Pt2S3 (space group R-3m) | r2SCAN+rVV10 | C11 203 GPa | C12 69.0 GPa | C13 32.2 GPa | C33 40.9 GPa | C44 31.7 GPa | C14 16.1 GPa
SrMnF5 (space group C2/c) | r2SCAN+U (remark: elastically unstable) | C44 -8.4 GPa | C55 42.3 GPa | C66 17.4 GPa | C15 3.5 GPa | C25 -0.5 GPa | C35 -8.1 GPa
Sc2Si9B36C (space group Cm, no. 8) | r2SCAN meta-GGA | C44 164 GPa | C55 162 GPa | C66 106 GPa | C15 -6.0 GPa | C25 -0.9 GPa | C35 34.5 GPa
CaAsN (space group P21/m) | r2SCAN meta-GGA | C11 128 GPa | C12 37.6 GPa | C13 39.9 GPa | C22 96.4 GPa | C23 56.4 GPa | C33 128 GPa